Simulation summary

## unsupported (001) nanosheet comprising 6 cationic layers of orthorhombic Pca21-Hf$_{0.5}$Zr$_{0.5}$O$_{2}$, c as polar axis, alternating Hf and Zr planes, 1×2 cell, positive face terminated by 2 OH⁻ and negative face by 2 H⁺, 2 Lu for Hf with 1 O vacancy per cell of 53 Å², dopants in the outermost cation layer on the negative side
LDA on r2SCAN+rVV10 geometries results
remark: the same calculation in r2SCAN+rVV10 missed its lab check; includes a rearrangement of a face with the dopants in the middle
segregation energy of lutetium relative to the middle of the film, negative if favourable: -0.334 eV per Lu